DFT results

At the r²SCAN+U level, cubic strontium manganite shows a magnetization M of 0.00 μB/atom.
According to r2SCAN, HgZn₂PuO₆ (P1, no. 1) has a magnetization M of 0.20 μB/atom.